Simulation summary

crystal, symmetry, system, theory, result
NbV2Si, P42/mmc, -, DFT (r2SCAN), r2SCAN logarithmically averaged phonon energy ħω_log 20.6 meV; clean-limit London penetration depth (r2SCAN) 85 nm; intrinsic coherence length ξ0 from r²SCAN 8 nm; relative width of the superconducting gap distribution on the Fermi surface (r2SCAN functional) 34 %; r2SCAN product λ⟨ω²⟩ of EPC constant and mean square phonon frequency 585 meV²
K₄GeTe₄ (210), P4̄3n, -, r2SCAN+rVV10, surface energy 0.31 J/m^2
Na₃Bi, Fm3̄m, -, "r2SCAN+rVV10, quasi-harmonic to first order", direction-averaged linear expansion coefficient αL(300 K) computed with the r2SCAN functional 43.8 ppm/°C; average Grüneisen parameter at 300 K (r2SCAN) 1.90; r2SCAN thermal pressure coefficient at 300 K 2.80 MPa/K
Rh₈ZnSi₃ (210), Pm, -, DFT (r2SCAN), surface energy 1.95 J/m^2
AgCuGa₂O₄, P6̄m2, -, DFT (r2SCAN), crystal density 6.78 g cm⁻³; energy above the convex hull of competing phases 29 meV atom⁻¹; cohesive energy Ec 4.41 eV atom⁻¹
Cs(OF₂)(PF₆), P2₁/m, element: O, the Bethe-Salpeter equation for an X-ray absorption spectrum (on r2SCAN's bands), σ_abs at the first O K-edge XAS peak (BSE) 10.48 Mb
IrPTe, Pbca, -, Boltzmann equation in r2SCAN, "Wigner coherence term as a fraction of the total lattice thermal conductivity at 300 K (r2SCAN, Boltzmann transport) 0.48 %; r2SCAN Boltzmann-transport lattice thermal conductivity anisotropy (highest/lowest direction) at 300 K 1.74; minimum over directions of the lattice thermal conductivity κl at 300 K from r2SCAN Boltzmann transport 17.05 W/m·K; average frequency-normalised phonon linewidth at 300 K (Boltzmann transport, r2SCAN) 0.20 %; mean phonon thermal conductivity at 300 K calculated with the r2SCAN functional 24.8 W/m·K"
WRe₄Al₄, I4/mmm, -, DFT (r2SCAN), mean linear thermal expansion coefficient at 300 K within the full quasi-harmonic approximation (r2SCAN) 6.3 ppm/°C; r²SCAN fraction of the positive part of CTE(300 K) compensated by modes with γi < 0 0.00 %